DFT-r2SCAN run on Ga7PdY2 (#99) finished: real part of the relative permittivity at 633 nm = -5.6, imaginary permittivity ε″ at 633 nm = 34
DFT-r2SCAN run on SnMn3C (#221) finished: real part of the relative permittivity at 633 nm = 3.9, imaginary permittivity ε″ at 633 nm = 18
DFT-r2SCAN run on Mg2YS3 (#164) finished: real part of the relative permittivity at 633 nm = 3.7, imaginary permittivity ε″ at 633 nm = 2.4
DFT-r2SCAN run on Al2Y3Ge4 (#2) finished: real part of the relative permittivity at 633 nm = 3.8, imaginary permittivity ε″ at 633 nm = 26
DFT-r2SCAN run on Cu2Ni2Co (#164) finished: real part of the relative permittivity at 633 nm = -12, imaginary permittivity ε″ at 633 nm = 18
DFT-r2SCAN run on BaAg2InGe (Imm2) finished: real part of the relative permittivity at 633 nm = 5.2, imaginary permittivity ε″ at 633 nm = 17
DFT-r2SCAN run on AlZn3Cu4 (#139) finished: real part of the relative permittivity at 633 nm = -4.8, imaginary permittivity ε″ at 633 nm = 3.4
DFT-r2SCAN run on Au7Pd (#225) finished: real part of the relative permittivity at 633 nm = -9.2, imaginary permittivity ε″ at 633 nm = 9.2